Computed values

DFT-PBEsol run on stannite-type silver zinc tin sulfide finished: median energy of the optical transitions = 3.734 eV
r²SCAN+D3(BJ) run on carbon disulphide [Cmce, #64] finished: median energy of the optical transitions = 4.366 eV
SCAN run on lithium aluminum selenide [Aem2, #39] finished: median energy of the optical transitions = 6.608 eV, energy relative to the I-42d order = 52.69 meV/atom
DFT-r2SCAN run on Sr₂LuSbO₆ [C2/m, #12] finished: median energy of the optical transitions = 9.725 eV
DFT-PBEsol run on ZrTeF₂ [Pmmn, #59] finished: median energy of the optical transitions = 3.192 eV
DFT-r2SCAN run on SbAlO₃ [Cm, #8], on the lattice of SbGaO3 finished: median energy of the optical transitions = 7.437 eV
DFT-PBEsol run on Y₂ScGaO₆ [R-3, #148] finished: median energy of the optical transitions = 8.263 eV
DFT-PBEsol run on InAl₄BAs₆ [Cm, #8], on the lattice of InAl4BP6 finished: median energy of the optical transitions = 4.448 eV
DSH run on calcium hydride fluoride [F-43m, #216] finished: median energy of the optical transitions = 12.71 eV
TM run on GeSiO₃ [Pm-3m, #221], on the lattice of GeTiO3 finished: median energy of the optical transitions = 5.173 eV
EV93 run on InNbP₂O₈ [C2/m, #12] finished: median energy of the optical transitions = 6.317 eV
DFT-r2SCAN run on Ga₂SiSe [I-42d, #122], +1.5% shear strain between [100] and [001] finished: median energy of the optical transitions = 3.941 eV, energy relative to the unstrained cell = 0.766 meV/atom, shear stress = 0.714 GPa
DFT-r2SCAN run on GaAl₂B₂P₅ [R3m, #160], on the lattice of GaAl2B2As5 finished: median energy of the optical transitions = 4.895 eV
DFT-r2SCAN run on Cs₂AlGaC₄O₁₂ [P-1, #2], +2% uniaxial strain along [100] finished: median energy of the optical transitions = 13.14 eV, energy relative to the unstrained cell = 1.948 meV/atom, uniaxial stress, positive in tension = 2.513 GPa
DFT-r2SCAN run on LiAgCrO₄ [I-4, #82] finished: median energy of the optical transitions = 4.463 eV
G0W0+BSE run on yttrium sesquiselenide [P-3m1, #164], +1.5% shear strain between [1-100] and [0001] finished: median energy of the optical transitions = 4.804 eV
r²SCAN+rVV10 run on Mg₂Ge₃ZnO₆ [Pm, #6], on the lattice of Mg2Sn3ZnO6 finished: median energy of the optical transitions = 5.940 eV
HSE06+D3(BJ) run on sodium hydrogen selenide [C2/m, #12] finished: median energy of the optical transitions = 7.615 eV
DFT-r2SCAN run on silver aluminum oxide [Pna2₁, #33], +0.5% biaxial strain in the (001) plane finished: median energy of the optical transitions = 8.401 eV, energy relative to the unstrained cell = 0.201 meV/atom, mean in-plane stress, positive in tension = 0.695 GPa
SCAN0 run on InAl₂As₃ [Cm, #8], Imm2 order finished: median energy of the optical transitions = 5.789 eV
DFT-r2SCAN run on YLuN2 [P-3m1] finished: median energy of the optical transitions = 4.091 eV
HSE06+BSE run on sulphur [Cmcm, #63] finished: median energy of the optical transitions = 2.899 eV
LAK run on Cs₂AgSbF₆ [Fm-3m, #225] finished: median energy of the optical transitions = 9.684 eV
DFT-r2SCAN run on Ba2Ga2O5 [Imma] finished: median energy of the optical transitions = 9.017 eV